{"compound": "an isolated pair of neutral P and V atoms", "system": "lowest electronic state found, the interaction energy over the bare nuclei's repulsion", "method": "scalar-relativistic r2SCAN", "remark": "not checked against measurements", "screening function (0.15 Å apart)": 0.356, "screening function (0.2 Å apart)": 0.272, "screening function (0.25 Å apart)": 0.217, "screening function (0.3 Å apart)": 0.175, "screening function (0.35 Å apart)": 0.139, "screening function (0.4 Å apart)": 0.111}
{"compound": "neon–strontium neutral-atom pair in isolation", "system": "lowest state found, φ defined by V(r) = (Z_1Z_2e²/4πε_0r)φ(r)", "method": "scalar-relativistic r2SCAN", "remark": "not checked against measurements", "screening function (1.8 Å apart)": 0.00101, "screening function (2 Å apart)": 0.000509, "screening function (2.2 Å apart)": 0.000271, "screening function (2.4 Å apart)": 0.000163, "screening function (2.6 Å apart)": 0.000112, "screening function (2.8 Å apart)": 8.39e-05}
{"compound": "an isolated pair of neutral Ca and Se atoms", "system": "lowest electronic state found, the interaction energy over the bare nuclei's repulsion", "method": "scalar-relativistic r2SCAN", "remark": "not checked against measurements", "screening function (0.6 Å apart)": 0.0424, "screening function (0.7 Å apart)": 0.0303, "screening function (0.8 Å apart)": 0.0224, "screening function (0.9 Å apart)": 0.0166, "screening function (1 Å apart)": 0.0122, "screening function (1.1 Å apart)": 0.00876}
{"compound": "gallium–iridium neutral-atom pair in isolation", "system": "lowest state found, φ defined by V(r) = (Z_1Z_2e²/4πε_0r)φ(r)", "method": "scalar-relativistic r2SCAN", "remark": "not checked against measurements; lacks spin-orbit coupling, which matters here", "screening function (1.6 Å apart)": 0.000369, "screening function (1.8 Å apart)": 1.47e-05, "screening function (2 Å apart)": -0.000146, "screening function (2.2 Å apart)": -0.000212}
{"compound": "magnesium–indium neutral-atom pair in isolation", "system": "lowest state found, φ defined by V(r) = (Z_1Z_2e²/4πε_0r)φ(r)", "method": "scalar-relativistic r2SCAN", "remark": "not checked against measurements", "screening function (1.8 Å apart)": 0.00110, "screening function (2 Å apart)": 0.000609, "screening function (2.2 Å apart)": 0.000251, "screening function (2.4 Å apart)": 2.77e-05, "screening function (2.6 Å apart)": -0.000101, "screening function (2.8 Å apart)": -0.000165}
{"compound": "palladium–lutetium neutral-atom pair in isolation", "system": "lowest state found, φ defined by V(r) = (Z_1Z_2e²/4πε_0r)φ(r)", "method": "scalar-relativistic r2SCAN", "remark": "not checked against measurements", "screening function (1.4 Å apart)": 0.000867, "screening function (1.5 Å apart)": 0.000523, "screening function (1.6 Å apart)": 0.000285, "screening function (1.8 Å apart)": 9e-06, "screening function (2 Å apart)": -0.000118, "screening function (2.2 Å apart)": -0.000171}
{"compound": "helium–magnesium neutral-atom pair in isolation", "system": "lowest state found, φ defined by V(r) = (Z_1Z_2e²/4πε_0r)φ(r)", "method": "scalar-relativistic r2SCAN", "remark": "not checked against measurements", "screening function (3.25 Å apart)": 0.000551}
{"compound": "an isolated pair of neutral Cl and Rh atoms", "system": "lowest electronic state found, the interaction energy over the bare nuclei's repulsion", "method": "scalar-relativistic r2SCAN", "remark": "not checked against measurements", "screening function (0.25 Å apart)": 0.186, "screening function (0.3 Å apart)": 0.148, "screening function (0.35 Å apart)": 0.120, "screening function (0.4 Å apart)": 0.0954, "screening function (0.45 Å apart)": 0.0767, "screening function (0.5 Å apart)": 0.0627}
{"compound": "an isolated pair of neutral F and Pb atoms", "system": "lowest electronic state found, the interaction energy over the bare nuclei's repulsion", "method": "scalar-relativistic r2SCAN", "remark": "not checked against measurements; lacks spin-orbit coupling, which matters here", "screening function (1.5 Å apart)": 0.000412, "screening function (1.6 Å apart)": -9.01e-05, "screening function (1.8 Å apart)": -0.000655}
{"compound": "an isolated pair of neutral Tc and I atoms", "system": "lowest electronic state found, the interaction energy over the bare nuclei's repulsion", "method": "scalar-relativistic r2SCAN", "remark": "not checked against measurements; r2SCAN's free Tc atom has a configuration that isn't the lowest in CCSD(T)", "screening function (1.1 Å apart)": 0.00592, "screening function (1.2 Å apart)": 0.00427, "screening function (1.3 Å apart)": 0.00308, "screening function (1.4 Å apart)": 0.00219, "screening function (1.5 Å apart)": 0.00152, "screening function (1.6 Å apart)": 0.00103}
{"compound": "rhodium–tantalum neutral-atom pair in isolation", "system": "lowest state found, φ defined by V(r) = (Z_1Z_2e²/4πε_0r)φ(r)", "method": "scalar-relativistic r2SCAN", "remark": "not checked against measurements; lacks spin-orbit coupling, which matters here", "screening function (1.8 Å apart)": -0.000105, "screening function (2 Å apart)": -0.000194}
{"compound": "an isolated pair of neutral Ti and Re atoms", "system": "lowest electronic state found, the interaction energy over the bare nuclei's repulsion", "method": "scalar-relativistic r2SCAN", "remark": "not checked against measurements", "screening function (0.7 Å apart)": 0.0192, "screening function (0.8 Å apart)": 0.0125, "screening function (0.9 Å apart)": 0.00811}
{"compound": "carbon–krypton neutral-atom pair in isolation", "system": "lowest state found, φ defined by V(r) = (Z_1Z_2e²/4πε_0r)φ(r)", "method": "scalar-relativistic r2SCAN", "remark": "not checked against measurements", "screening function (0.9 Å apart)": 0.0208, "screening function (1 Å apart)": 0.0143, "screening function (1.1 Å apart)": 0.00978, "screening function (1.2 Å apart)": 0.00663, "screening function (1.3 Å apart)": 0.00448, "screening function (1.4 Å apart)": 0.00302}
{"compound": "an isolated pair of neutral Kr and Ag atoms", "system": "lowest electronic state found, the interaction energy over the bare nuclei's repulsion", "method": "scalar-relativistic r2SCAN", "remark": "not checked against measurements", "screening function (0.7 Å apart)": 0.0241, "screening function (0.8 Å apart)": 0.0169, "screening function (0.9 Å apart)": 0.0117, "screening function (1 Å apart)": 0.00801, "screening function (1.1 Å apart)": 0.00557, "screening function (1.2 Å apart)": 0.00393}
{"compound": "oxygen–phosphorus neutral-atom pair in isolation", "system": "lowest state found, φ defined by V(r) = (Z_1Z_2e²/4πε_0r)φ(r)", "method": "scalar-relativistic r2SCAN", "remark": "not checked against measurements", "screening function (0.8 Å apart)": 0.0316, "screening function (0.9 Å apart)": 0.0179, "screening function (1 Å apart)": 0.00858, "screening function (1.1 Å apart)": 0.00249, "screening function (1.2 Å apart)": -0.00135, "screening function (1.3 Å apart)": -0.00363}
{"compound": "an isolated pair of neutral Li and Mg atoms", "system": "lowest electronic state found, the interaction energy over the bare nuclei's repulsion", "method": "scalar-relativistic r2SCAN", "remark": "not checked against measurements", "screening function (0.6 Å apart)": 0.0992, "screening function (0.7 Å apart)": 0.0710, "screening function (0.8 Å apart)": 0.0517, "screening function (0.9 Å apart)": 0.0388, "screening function (1 Å apart)": 0.0302, "screening function (1.1 Å apart)": 0.0243}
{"compound": "sulfur–bromine neutral-atom pair in isolation", "system": "lowest state found, φ defined by V(r) = (Z_1Z_2e²/4πε_0r)φ(r)", "method": "scalar-relativistic r2SCAN", "remark": "not checked against measurements", "screening function (1.1 Å apart)": 0.00940, "screening function (1.2 Å apart)": 0.00650, "screening function (1.3 Å apart)": 0.00430, "screening function (1.4 Å apart)": 0.00269, "screening function (1.5 Å apart)": 0.00152, "screening function (1.6 Å apart)": 0.000703}
{"compound": "magnesium–rubidium neutral-atom pair in isolation", "system": "lowest state found, φ defined by V(r) = (Z_1Z_2e²/4πε_0r)φ(r)", "method": "scalar-relativistic r2SCAN", "remark": "not checked against measurements", "screening function (0.2 Å apart)": 0.265, "screening function (0.25 Å apart)": 0.207, "screening function (0.3 Å apart)": 0.162, "screening function (0.35 Å apart)": 0.129, "screening function (0.4 Å apart)": 0.105, "screening function (0.45 Å apart)": 0.0871}
{"compound": "an isolated pair of neutral Rh and Pb atoms", "system": "lowest electronic state found, the interaction energy over the bare nuclei's repulsion", "method": "scalar-relativistic r2SCAN", "remark": "not checked against measurements", "screening function (0.4 Å apart)": 0.0620, "screening function (0.45 Å apart)": 0.0487, "screening function (0.5 Å apart)": 0.0390, "screening function (0.6 Å apart)": 0.0261, "screening function (0.7 Å apart)": 0.0176, "screening function (0.8 Å apart)": 0.0119}
{"compound": "magnesium–xenon neutral-atom pair in isolation", "system": "lowest state found, φ defined by V(r) = (Z_1Z_2e²/4πε_0r)φ(r)", "method": "scalar-relativistic r2SCAN", "remark": "not checked against measurements", "screening function (1.1 Å apart)": 0.00997, "screening function (1.2 Å apart)": 0.00781, "screening function (1.3 Å apart)": 0.00618, "screening function (1.4 Å apart)": 0.00490, "screening function (1.5 Å apart)": 0.00386, "screening function (1.6 Å apart)": 0.00303}
{"compound": "zirconium–niobium neutral-atom pair in isolation", "system": "lowest state found, φ defined by V(r) = (Z_1Z_2e²/4πε_0r)φ(r)", "method": "scalar-relativistic r2SCAN", "remark": "not checked against measurements", "screening function (0.7 Å apart)": 0.0239, "screening function (0.8 Å apart)": 0.0169, "screening function (0.9 Å apart)": 0.0117}
{"compound": "phosphorus–yttrium neutral-atom pair in isolation", "system": "lowest state found, φ defined by V(r) = (Z_1Z_2e²/4πε_0r)φ(r)", "method": "scalar-relativistic r2SCAN", "remark": "not checked against measurements", "screening function (1.1 Å apart)": 0.00994, "screening function (1.2 Å apart)": 0.00699, "screening function (1.3 Å apart)": 0.00490, "screening function (1.4 Å apart)": 0.00343, "screening function (1.5 Å apart)": 0.00226, "screening function (1.6 Å apart)": 0.00140}
{"compound": "cobalt–copper neutral-atom pair in isolation", "system": "lowest state found, φ defined by V(r) = (Z_1Z_2e²/4πε_0r)φ(r)", "method": "scalar-relativistic r2SCAN", "remark": "not checked against measurements", "screening function (0.6 Å apart)": 0.0336, "screening function (0.7 Å apart)": 0.0223, "screening function (0.8 Å apart)": 0.0154}
{"compound": "argon–mercury neutral-atom pair in isolation", "system": "lowest state found, φ defined by V(r) = (Z_1Z_2e²/4πε_0r)φ(r)", "method": "scalar-relativistic r2SCAN", "remark": "not checked against measurements", "screening function (1.3 Å apart)": 0.00312, "screening function (1.4 Å apart)": 0.00232, "screening function (1.5 Å apart)": 0.00173, "screening function (1.6 Å apart)": 0.00129, "screening function (1.8 Å apart)": 0.000735, "screening function (2 Å apart)": 0.000427}